Simulation summary

| Crystal | Symmetry | Case | Theory | Work function [eV] |
|---|---|---|---|---|
| Sc2ZrGa2 | P4/mbm | (100) surface, 11.4 Å film | HISS | 3.63 |
| V2MoPd | P4/mmm | (110) surface, 6.5 Å film | DFT-r2SCAN | 4.64 |